Computed values

## clean amorphous HfO2 surface, surface Hf atom (bonded to 5 O, and to Cl of the adsorbate; 1.7 Å below the adsorbate-free surface's top heavy atom) beside reacted HfCl4 (split into Cl3Hf (on Hf and O) and Cl (on Hf)), coverage 0.84 per nm²
r2SCAN+rVV10 results
remark: one small patch, and a learned potential made the glass; other products may be lower
d_min(Hf–O): 1.95 Å
maximum Hf–O bond length: 2.28 Å
distance from surface Hf to the bonded Cl atom of the adsorbate: 2.53 Å